Computed values

* ordered Sr0.25Ca0.75 (Pm-3m): PBEsol (remark: doubtful: it includes the strain energy of another functional's geometry) enthalpy of mixing ΔH_mix with respect to pure Fm-3m strontium and Fm-3m calcium 13.67 meV/atom